First-principles data

At the r²SCAN+rVV10 level, a free-standing (111) slab of polar orthorhombic (Pca21) HfO2 with 10 cation layers (polar axis c, with 4 H2O taken up on each face and 1 × (H⁺ taken off on the positive face and H⁺ added on the negative face) per 45 Å² cell) (remark: not checked against measurements) shows a cation layer 1–2 spacing change vs. bulk (layer 1 at the positive polar face) of 0.1 %, a cation layer 2–3 spacing change vs. bulk (layer 1 at the positive polar face) of 0.0 %, a cation layer 3–4 spacing change vs. bulk (layer 1 at the positive polar face) of 0.0 %, a cation layer 4–5 spacing change vs. bulk (layer 1 at the positive polar face) of 0.0 %, a cation layer 5–6 spacing change vs. bulk (layer 1 at the positive polar face) of 0.0 % and a cation layer 6–7 spacing change vs. bulk (layer 1 at the positive polar face) of 0.0 %. At the r²SCAN+rVV10 level, a free-standing (110) film of 8 cation layers cut from monoclinic (P21/c) Hf0.5Zr0.5O2 (Hf and Zr in alternate planes, with 3 HF taken up on each face per 38 Å² cell) (remark: not checked against measurements; sensitive to the arrangement of H) shows a cation interlayer relaxation Δd_1,2 vs. bulk (counted from the higher-E_vac surface) of 4.3 %, a cation interlayer relaxation Δd_2,3 vs. bulk (counted from the higher-E_vac surface) of -2.2 %, a cation interlayer relaxation Δd_3,4 vs. bulk (counted from the higher-E_vac surface) of 2.4 %, a cation interlayer relaxation Δd_4,5 vs. bulk (counted from the higher-E_vac surface) of -1.2 %, a cation interlayer relaxation Δd_5,6 vs. bulk (counted from the higher-E_vac surface) of 2.3 % and a cation interlayer relaxation Δd_6,7 vs. bulk (counted from the higher-E_vac surface) of -2.2 %. At the r²SCAN+rVV10 level, an isolated slab of 4 cation layers cleaved from bulk rutile TiO2 (P42/mnm) along the (110) plane (2×1 cell, with 1 × (3 O replaced by 2 N) on each face per 38 Å² cell) (remark: not checked against measurements) shows a bulk-referenced out-of-plane strain between cation planes 1 and 2 (labeled from the surface, two-face average) of -2.2 % and a bulk-referenced out-of-plane strain between cation planes 2 and 3 (labeled from the surface, two-face average) of 1.1 %. At the r²SCAN+rVV10 level, an isolated slab of 2 cation layers cleaved from bulk rutile SnO2 (P42/mnm) along the (101) plane (bare) (remark: this method missed its lab check) shows a bulk-referenced out-of-plane strain between cation planes 1 and 2 (labeled from the surface, two-face average) of -5.5 %.